DFT results

| formula | symmetry | case | functional | remark | result | measured |
|---|---|---|---|---|---|---|
| (101) φ-In2Ag surface | I4/mcm | thickness t = 4.3 Å | PBEsol | - | work function 4.22 eV | - |
| (110) diamond-cubic germanium surface | - | 8.0-Å-thick slab passivated with hydrogen | RPBE | - | ionization potential 4.48 eV | - |
| Ga3NSb2 | I-4m2 | (100) surface, 7.8 Å film | r2SCAN | - | work function 4.37 eV | - |
| zinc monoselenide | - | slab cut parallel to the (110) plane, ~12 Å thick, outermost Se replaced by Te | HSE06 | - | electron affinity 3.40 eV | - |
| hexagonal yttrium trichloride | P63/m | - | PBEsol | - | formation energy -2.35 eV/atom | YCl3 (γ): formation enthalpy -982 kJ/mol, or -2.54 eV/atom (298 K) |
| orthorhombic Ni8Hf2As3P | Amm2 | - | PET-OMat-S (machine-learned potential) | - | shear modulus (Hill average) 65.77 GPa; Young's modulus (Hill average) 175.6 GPa; highest zone-centre vibration of the computed cell 379.2 cm⁻¹; energy of mixing from HfNi4As2 and HfNi4P2 in the P42/mnm structure 3.495 meV/atom; Poisson's ratio (Hill average) 0.335; longitudinal speed of sound in a polycrystal 5.179 km/s | - |
| tetragonal PdK2H4 | I4/mmm | neutral palladium vacancy, 35-atom cell, μi = μi(pure element) | PET-OMat-S (machine-learned potential) | - | formation energy 0.47 eV | - |
| (010) orthorhombic WGeSi surface | Cmcm | thickness t = 8.1 Å | r2SCAN | - | density of states within about 0.2 eV of the Fermi level 0.542 states/eV per atom | - |
| KSrCO3F | P-6m2 | (11-20) surface, 5.2 Å film | r2SCAN+D3(BJ)-ATM | - | ionization potential 5.51 eV | - |
| Re18SeN5 | P1 | close pair | PBEsol | doubtful | interaction energy of the pair (negative for attraction) -0.566 eV | - |
| GeSi7 | R3 | Bi substituting for Ge, 1 in 4 | PBEsol | doubtful: it includes the strain energy of another functional's geometry | substitution energy 1.07 eV | - |
| CsCl-type iron rhodium | - | - | PBEsol | - | lattice constant a 2.966 Å; density 10.10 g/cm³; mean distance to the nearest neighbour 2.569 Å; shortest distance between two atoms 2.569 Å | a = 2.997 Å (CsCl, ferromagnetic phase, above about 350 K) |
| orthorhombic ordered Sn0.5Si0.5O2 | Cmmm | antimony on the tin site, 1 in every 4 substituted | PET-OMat-S (machine-learned potential) | - | substitution energy 1.89 eV | - |
| SnC3O8 | C2 | Al substituting for C (site 1 of 2), 1 in 6 | LDA | - | net spin moment of the cell 1 μB; largest spin moment on one atom 0.363 μB | - |
| Bi2Sb4Te9 | C2/m | sheet, 1 layer | LDA | - | ionization potential 5.26 eV | - |
| (110) tetragonal ordered Hf0.5Ti0.5N surface | P4/mmm | thickness t = 6.6 Å | PBEsol | - | work function 2.50 eV | - |
| rhombohedral Lu2PBi | R-3m | - | PBEsol | - | density of states within about 0.2 eV of the Fermi level 0.332 states/eV per atom; mean Fermi velocity 5.535 10⁵ m/s | - |
| monoclinic GaInO3 | Cm | - | MACE-MPA-0+D3(BJ) (machine-learned potential) | - | formation energy -1.86 eV/atom | - |
| Sb2SeTe2 | P1 | neutral Se vacancy (site 2 of 3), 30-atom cell, from the pure elements | r2SCAN+rVV10 | doubtful: it includes the strain energy of another functional's geometry | formation energy 1.51 eV | - |
| Ru2Ir | C2/m | (001) surface, 12.5 Å film | PET-OMAD-S (machine-learned potential) | - | surface energy 3.28 J/m2 | - |
| tetragonal SnHfSrBaO6 | I-4 | - | MACE-MPA-0 (machine-learned potential) | - | volume 14.3 Å³/atom | - |
| monoclinic Al3Ga3Y2N8 | Pm | - | PBE | doubtful: it includes the strain energy of another functional's geometry | formation energy -0.97 eV/atom | - |
| iron thiophosphate | - | neutral iron vacancy in a sheet, 30 atoms/cell | HSEsol | doubtful | calculated widest gap near the Fermi level 1.901 eV | - |
| A15 BiNb3 | - | - | PET-OMat-S (machine-learned potential) | - | longitudinal speed of sound in a polycrystal 4.343 km/s; transverse speed of sound in a polycrystal 1.907 km/s; elastic Debye temperature 237.5 K | - |